Calculated properties

At the DFT-r2SCAN level, HfMnGa$_{2}$ [Pnma, #62] shows a magnetization of 0.19 T and a spin polarization at E$_{F}$ of 0.0 %.
According to DFT-r2SCAN, Fe [R-3m] has a magnetization of 2.68 T and a spin polarization at E$_{F}$ of -71 %. Measurements on Fe (cubic) find a saturation magnetisation of 2.16 T (298 K).
According to DFT-r2SCAN, Y$_{3}$Zr$_{3}$CuTe$_{2}$ [P$\bar{6}$2m, #189] has a magnetization of 0.039 T and a spin polarization at E$_{F}$ of -9 %.
According to r²SCAN+rVV10, NaAg$_{2}$PuBr$_{6}$ [R$\bar{3}$, #148] has a magnetization of 0.20 T.